Calculated properties

## NaIn2I3 in Immm, -4.5% biaxial strain in the (010) plane
r2SCAN results
lowest ω_opt(Γ) (< 0 if imaginary): -25.10 cm⁻¹
orientationally averaged electronic relative permittivity εr,∞: 6.000
n_avg (long-wavelength limit, mean over directions): 2.450

## Ag2B2TeS2Se in C2, +1.2% biaxial strain in the (001) plane
PBEsol results
cell volume per atom: 18.1 Å³/atom